Computed values

Q: What does PBEsol give for a Zn dopant on a Li site in trigonal lithium potassium sulfate (substitution level 1/6)?
A: The net spin magnetic moment per cell is 1 μ_B and the max. atomic spin moment m$_{s}$ is 0.171 μ_B.

Task: estimate the HSE06 result for the (001) surface of Mg2Y (I41/amd) (6.9 Å film) (remark: doubtful: it includes the strain energy of another functional's geometry).
Answer: specific surface energy 0.83 J/m2

Task: estimate the mBEEF result for a neutral P vacancy (site 1 of 4) in InAlPSb (Cm) (32-atom cell, from the pure elements) (remark: doubtful: it includes the strain energy of another functional's geometry).
Answer: defect formation enthalpy ΔH$_{f}$ 2.53 eV

Q: What does HSE06 give for the neutral Ga vacancy (site 1 of 2) in Ga$_{3}$AlP$_{2}$Sb$_{2}$ (Amm2) (32-atom cell, chemical potentials of the pure elements) (remark: doubtful: it includes the strain energy of another functional's geometry)?
A: The defect formation enthalpy ΔH$_{f}$ is 2.97 eV.

Q: What does r2SCAN give for Sr$_{2}$CaSe$_{3}$ (Cmcm)?
A: The calculated energy gap is 2.14 eV.

Task: estimate the PBEsol result for LaCuZnGa$_{2}$ (100) (I-4m2) (6.4-Å-thick slab).
Answer: specific surface energy 1.38 J/m2

Q: What does r2SCAN+SOC give for Sc$_{4}$InSnC$_{2}$ (11-20) (P-6m2) (5.0-Å-thick slab) (remark: doubtful: it includes the strain energy of another functional's geometry)?
A: The specific surface energy is 1.57 J/m2.

Task: estimate the HSE06 result for FeCu$_{8}$ (001) (I4/mmm) (5.3-Å-thick slab) (remark: not the ground state).
Answer: density of states within about 0.2 eV of the Fermi energy 0.336 states/eV per atom and max. atomic spin moment m$_{s}$ 3.592 μ_B

Q: What does HSEsol give for V$_{2}$Pt$_{3}$ (110) (I4/mmm) (7.6-Å-thick slab)?
A: The calculated energy gap is 0.00 eV.

Q: What does HSE12 give for a two-dimensional crystal of Hf$_{3}$Zr$_{2}$SSe$_{9}$ (Cm) (1L nanosheet)?
A: The calculated minimum direct energy gap is 1.553 eV.

Q: What does BLYP give for Pd$_{12}$SnBiAs$_{2}$ (P2/m) (remark: doubtful: it includes the strain energy of another functional's geometry)?
A: The Pd$_{6}$BiAs–Pd$_{6}$SnAs mixing energy (R-3m endmembers as reference) is 4.878 meV per atom.

Q: What does mTASK give for Se substituting for Si in 1T-SiTe2 (P-3m1) (11.1% Se)?
A: The density of states within about 0.4 eV of the Fermi energy is 0.206 states/eV per atom.

Q: What does r2SCAN+SOC give for Sr$_{3}$Mg$_{2}$ (P4/mmm)?
A: The calculated energy gap is 0.00 eV.

Q: What does HSE06 give for Co substituting for Fe (site 1 of 2) in FeNi2 (P-62m) (1 in 9) (remark: doubtful: the cells may be in different spin or electronic states, so their differences needn't come from the stated change)?
A: The density of states within about 0.4 eV of the Fermi energy is 0.237 states/eV per atom, the spin polarization ratio near the Fermi energy is 4.77 %, the net spin magnetic moment per cell is 41.23 μ_B and the max. atomic spin moment m$_{s}$ is 3.402 μ_B.

Task: estimate the r2SCAN result for C substituting for B (6-fold site) in Ta7Ru6B8 (P6/m) (1 in 16).
Answer: length of lattice vector a 9.498 angstrom, unit cell dimension c 3.118 angstrom, avg. dopant–NN distance (6 neighbors) 2.181 angstrom and relative change in volume per atom -0.120 %

Q: What does AM05 give for Y$_{6}$Pd$_{4}$MgGa (I4/mmm) (remark: doubtful: it includes the strain energy of another functional's geometry)?
A: The enthalpy of formation is -0.67 eV/atom.

Task: estimate the PBEsol result for an Y dopant on a Lu site in LuAG (Ia-3d) (substitution level 1/12).
Answer: energy of substitution -0.21 eV

Task: estimate the optB88-vdW result for MgAl2GeN4 (Pm).
Answer: calculated width of the largest electronic gap close to E$_{F}$ 2.330 eV and calculated HOMO-LUMO gap 2.330 eV

Q: What does SCAN+rVV10 give for a Cl substitutional (site 1 of 2) in graphite (carbon) (P6$_{3}$/mmc) (substitution level 1/48)?
A: The calculated HOMO-LUMO gap is 0.000 eV.

Q: What does optB88-vdW give for the (100) surface of Sc3SnO (P4/mbm) (9.2 Å film) (remark: doubtful: it includes the strain energy of another functional's geometry)?
A: The specific surface energy is 1.52 J/m2.

Task: estimate the r2SCAN result for Cu$_{2}$GaAsSe$_{4}$ (100) (I-42m) (8.5-Å-thick slab).
Answer: calculated energy gap 0.00 eV

Q: What does PET-OMAD-S (machine-learned potential) give for a neutral Se-on-Ge antisite defect in Cs$_{2}$GeSe$_{4}$ (P-1) (28-atom cell, chemical potentials of the pure elements)?
A: The defect formation enthalpy ΔH$_{f}$ is 1.91 eV.

Task: estimate the PBEsol result for Ti3MoCo2Si3 (Amm2).
Answer: density of states within about 0.4 eV of the Fermi energy 0.566 states/eV per atom

Q: What does rMS-RPBEl give for a Cl dopant on a Se site in chalcopyrite CuBSe$_{2}$ (I-42d) (substitution level 1/16)?
A: The calculated HOMO-LUMO gap is 0.000 eV.